DFT results

When Zr(NMe2)4 adsorbed on amorphous HfO2 with 6.7 F per nm² (coverage 0.84 per nm², intact) is calculated with rev-vdW-DF2//r2SCAN+rVV10 (remark: not checked against measurements; one small patch, and a learned potential made the glass; the surface is metastable, as it has a lower form), the Ead (negative values indicate attraction to the surface) is -2.39 eV.
We ran PBEsol on HSE06 geometries on Zr on Al's site next to interstitial H in α-Al2O3 (R-3c) (charge -1, spin 1/2, about C1 symmetry, nucleus: H with 1 Al at 1.68 Å and 1 Zr at 1.77 Å, part of the defect, 1.77 Å from the atom with the most spin) and found that its A_iso(¹H) is -19.6 MHz, its ¹H anisotropic hyperfine constant b (A∥ = a + 2b) is 6.62 MHz and its net spin within the atom's Voronoi cell is 0.056 electrons.
When Mo at the Rh(111)/bcc Ta(110) coincidence interface (substituting on the most compressed Rh site, one solute atom per 0.75 nm², matched at 6:5 surface cells, rotated by 19.5°, Ta strained by -0.4% and -2.4%) is calculated with r2SCAN (remark: not checked against measurements; an idealized interface, with no sites tried inside the Ta), the segregation energy relative to a substitutional site in bulk Rh (negative = favorable segregation) is 0.14 eV.
When AlN (wurtzite), Zr content 6.25% of cation sites, compensating cation vacancies 2.08% of cation sites ((0001) film at +2% biaxial strain, one quasi-random Al44Zr3N48 cell, uniform polarization reversal through the layered hexagonal structure) is calculated with PBEsol (remark: the same calculation in r2SCAN+rVV10 missed its lab check; real films switch at far lower fields), the intrinsic coercive field from the maximum slope of the switching path, forward is 18.8 MV/cm and the intrinsic coercive field from max. dE/dP along the path, backward switching is 18.8 MV/cm.
We ran B2GP-PLYP-D3(BJ)//ωB97X-D3(BJ) on the gas-phase dissociation TeMe(NHtBu) → TeMe + NHtBu (remark: not checked against measurements) and found that its bond dissociation energy (BDE) at 0 K is 2.03 eV.
When polar orthorhombic (Pca21) HfO2 with Ca on 6.25% of the cation sites and compensating vacancies on 3.12% of the O sites ((001) film at 0% biaxial strain, one quasi-random Hf30Ca2O62 cell, uniform polarization reversal with the polar and spacer layers swapping roles) is calculated with HSE06 on r2SCAN+rVV10 geometries (remark: not checked against measurements), the ferroelectric switching energy barrier is 66.8 meV per formula unit.
We ran rev-vdW-DF2 on a single Sn adatom on bare Ti-terminated TiN(111) (remark: the program warned about an electronic state) and found that its nearest-neighbour distance to Ti at the preferred adsorption site is 2.83 Å, its Δz from the clean surface's topmost atom, at the most stable binding site is 2.25 Å, its Bader charge q in the most favorable site is -0.69 e and its adatom local spin magnetic moment, magnitude, by Hirshfeld analysis at the energetically most favorable site is 0.05 μB.
When substitutional Mo on the Si site at a pure-edge threading dislocation (b = a) in SiC (#186) (4H polytype, Burgers vector 1/3⟨11-20⟩, line along [0001], glide plane (1-100), lowest core structure found, one defect per 10.1 Å of line) is calculated with r2SCAN, the shortest interatomic distance to Mo at the core in charge state 0 is 1.87 Å, the Löwdin charge on Mo at the dislocation core in charge state 0 is 0.93 e, the local magnetic moment of Mo at the dislocation core, charge state 0 (Hirshfeld partitioning) is 1.08 μB, the distance from the dislocation core center to the most stable site, q = 0 is 0.8 Å and the excess Voronoi volume of its most stable site in the clean dislocation core, for charge state 0 is 36.3 %.
When an O atom (of a hydroxyl; neighbours Zn at 1.96 Å (which has 4 O), Zn at 1.96 Å (4 O), Zn at 2.19 Å (5 O); H at 0.978 Å; 0.98 Å from the defect) at interstitial H (charge +1; as a hydroxyl; nearest metals Zn at 2.4 Å, Zn at 2.5 Å, Zn at 2.5 Å, In at 2.6 Å and In at 3.0 Å) in amorphous In-Ga-Zn oxide (In:Ga:Zn = 2:1:2) (1 eV broadening, energy scale calibrated to ZnO's measured peak) is calculated with r2SCAN with half a core hole (remark: such values missed their lab check; a learned potential made the glass; includes a lasting rearrangement of the glass), the leading-edge position of the O K-edge XAS at σ_abs = 0.25 Mb is 534.62 eV, the center of gravity of the O K-edge absorption from 528 to 548 eV is 540.34 eV, the O K-edge XANES peak energy (peak 1 of 3) is 538.0 eV, the position of the 2nd of 3 oxygen K-edge absorption peaks is 539.7 eV and the hν at O K-edge XAS peak 3 of 3 is 545.0 eV.
We ran harmonic transition-state theory on optB88-vdW//rev-vdW-DF2 on the reaction Pt(CH3C(O)CHC(CH2)O)(acac)* → Pt(acac)* + CH3C(O)CHC(CH2)O* on Si-terminated PtSi(011) (axes b < a < c) (acac: acetylacetonate) (remark: the same calculation in rev-vdW-DF2 missed its lab check on barriers) and found that its 200 °C forward rate constant, log10(k/s⁻¹) is 9.5, its 300 °C forward rate constant, log10(k/s⁻¹) is 10.2, its 400 °C forward rate constant, log10(k/s⁻¹) is 10.6 and its log10 kb (s⁻¹ per site, unit coverages) at 300 °C is 1.3.
We ran LAK on r2SCAN geometries on an O atom (bonded to 2 In and 1 Ga; to 2 In and 2 Ga without the defect; 2.87 Å from the defect) at an O vacancy holding one H (charge -1; as H on metal; the missing O was bonded to 4 In; nearest metals In at 2.0 Å, In at 2.1 Å, In at 2.3 Å, In at 2.4 Å and In at 3.8 Å) in amorphous In-Ga oxide (In:Ga = 1:1) (remark: such values missed their lab check; a learned potential made the glass; it may ionize in a larger cell; metals trap two of the electrons, and in HSE06 such forms are almost never as stable as charge +1) and found that its ¹⁷O C_Q is 2.48 MHz.
When the dissociation of adsorbed CH3CH(CH3)OH into adsorbed CH3CH(CH3)O and H on CH2CHCH2-precovered Rh(111) (3.0 CH2CHCH2 per nm²) (1.01 nm² cell) is calculated with harmonic transition-state theory on optB88-vdW//rev-vdW-DF2 (remark: the same calculation in rev-vdW-DF2 missed its lab check on clean surfaces' barriers; may be too fast, as any rise to the separated fragments isn't counted), the 200 °C forward rate constant, log10(k/s⁻¹) is 5.3, the 300 °C forward rate constant, log10(k/s⁻¹) is 6.4 and the 400 °C forward rate constant, log10(k/s⁻¹) is 7.2.
When a Ga atom (with a share of the trapped electrons; neighbours O at 1.91, 1.95 and 1.97 Å; nearest metal Ga at 2.50 Å; 1.67 Å from the defect) at an O vacancy holding one H (charge -1; as H on metal; the missing O was bonded to 3 Ga; nearest metals Ga at 1.7 Å, Ga at 1.9 Å, Ga at 2.1 Å, Ga at 3.1 Å and Ga at 3.3 Å) in Ga2O3 (amorphous) is calculated with r2SCAN (remark: such values missed their lab check; a learned potential made the glass; metals trap two of the electrons; includes a lasting rearrangement of the glass), the C_Q(⁷¹Ga) is -26.8 MHz and the quadrupolar asymmetry is 0.56.
When the reaction Sn(N2H4)2* + 4 F* → Sn vacancy + SnF4(N2H4)2(g) at a top Sn atom (originally bonded to 6 F) on (001) facet of SnF4 (1.65 nm² cell) is calculated with HSE06-D3(BJ)//r2SCAN+rVV10 (remark: not checked against measurements), the energy required for desorption of the etch product is 4.25 eV.
When Au substituting for As in monoclinic As2Se3 (#14) (on the 4e site with 3 Se neighbours at a mean 2.43 Å) is calculated with HSE06 (remark: a further charge may be stable), the highest stable charge state is 2 e and the q_min (lowest stable charge state) is -2 e.
We ran HSE06-D3(BJ)//r2SCAN+rVV10 on the reaction N-H* + As(NMe2)3 → N-As(NMe2)2* + HNMe2 (first ligand exchange) on β-Si3N4(0001) with 6.0 NH2 and 6.0 NH per nm² (1.50 nm² cell) (remark: r2SCAN+rVV10 missed its lab check on barriers; includes a rearrangement after desorption) and found that its overall activation energy (maximum energy increase from any state to any later state, including desorption) is 1.39 eV.
When atomic O adsorbed on Al/Cu-terminated θ-CuAl2(101) is calculated with r2SCAN+rVV10//rev-vdW-DF2 (remark: the same calculation in rev-vdW-DF2 missed its lab check), the reaction energy of formation from gaseous H2O and gaseous H2 is -1.73 eV.
When W diffusing by the vacancy mechanism in NbB2 (#191) (on Nb's site, paired with a vacancy of Nb) is calculated with HSE06 on r2SCAN geometries (remark: not checked against measurements; a hybrid on so coarse a k-mesh is unreliable in a metal; activation energies built on it missed their lab check), the migration energy in the (001) plane is 5.77 eV.
We ran r2SCAN on a Zn atom (bonded to 4 O; 3.41 Å from the defect) at an O vacancy holding two H (charge +2; as one H on metal and a hydroxyl; the missing O was bonded to 1 Ga and 3 Zn; nearest metals Ga at 1.7 Å, Zn at 2.1 Å, Zn at 2.3 Å, Zn at 2.9 Å and Ga at 3.4 Å) in a-GaZnO (Ga:Zn = 1:2) (remark: not checked against measurements; a learned potential made the glass; without the cell's charged background, about 0.2 eV higher per unit of positive charge; with the core hole its sign may differ) and found that its initial-state contribution to the Zn 1s binding energy shift from the average over Zn atoms in the defect-free film is 0.44 eV and its defect-induced initial-state shift in the Zn 1s binding energy of the same atom is 0.09 eV.
We ran r2SCAN on the S-H pair (S_Ge–H_i) in Ge (at the measured lattice, charge +1, C3v symmetry, local vibrational mode: the 2nd highest of 3, a bend or wag of H across its bond to Ge, 2-fold degenerate) (remark: the cell may be too small) and found that its fraction of the mode's kinetic energy localized on the defect's H atom is 0.97.
When one impact of a neutral 35 eV Ar atom on adsorbate-free Ru(0001) (incident along the normal, aimed at a point 0.1 Å from the highest Ru atom, on a line that passes 0.10 Å from Ru at the top and 1.48 Å from Ru 2.0 Å below the top, slab at 0 K, depths below the host's highest atom, negative above it) is calculated with r2SCAN molecular dynamics (remark: one trajectory, not a mean), the ΔPE at 34.6 fs is 6.55 eV, the ΔPE at 44.6 fs is 13.45 eV, the ΔPE at 54.3 fs is 10.09 eV, the ΔPE at 63.9 fs is 10.79 eV, the ΔPE at 104.9 fs is 19.32 eV and the ΔPE at 649.8 fs is 8.70 eV.
When Be_i diffusion in cubic Y2O3 (path: the lowest for long-range travel, charge +2) is calculated with HSE06 (remark: a rival form or path lies close; not checked against measurements), the migration volume ΔVm = ∂Em/∂P is -5.1 Å^3, the dE_m/dε for in-plane biaxial strain, (001) plane (ε > 0 in tension, min. over orientations) is -46 meV/%, the highest slope of migration energy vs. tensile biaxial strain in the (001) plane among hop orientations is 113 meV/%, the min. dE_m/dε over orientations (uniaxial stress ∥ [110], tensile ε > 0) is -28 meV/% and the highest change in migration barrier per unit tensile strain over all orientations, uniaxial stress along [110] is 110 meV/%.
We ran r2SCAN+rVV10 on an uncharged 180° wall between polar domains in NbOI2-structured monolayer TiOCl2 (started between two chains, two walls per 2 cells) (remark: not checked against measurements; the wall may be at a saddle, and functionals differ widely) and found that its wall line energy γDW (negative values indicate a preference for stripes) is -0.42 meV/Å and its max. polar off-centering between DWs divided by the monodomain value is 1.
When a recoiling As atom in InGaAs2 (CuAu-ordered zinc blende structure, bonded to 2 Ga and 2 In, 144-atom cell at 0 K, kicked along [-1 0.25 0.08], 41° from pointing at a bonded neighbour, on a line that passes 1.6 Å from the Ga atom 1.9 Å ahead, one trajectory after a recoil of 17.2 eV) is calculated with r2SCAN molecular dynamics, the ΔE_pot at 6.41 fs (relative to the pristine crystal) is 0.90 eV, the ΔE_pot at 8.14 fs (relative to the pristine crystal) is 1.44 eV, the ΔE_pot at 11.72 fs (relative to the pristine crystal) is 2.82 eV, the ΔE_pot at 19.51 fs (relative to the pristine crystal) is 5.23 eV, the ΔE_pot at 28.25 fs (relative to the pristine crystal) is 5.27 eV and the ΔE_pot at 39.94 fs (relative to the pristine crystal) is 6.15 eV.